Within MACE-MPA-0+D3(BJ) (machine-learned potential), S2SeTe2Zn5 (R3m) (+1.5% strain applied along the [1-100] axis) (remark: without LO-TO splitting) is found to have a highest zone-center phonon of 311 cm-1.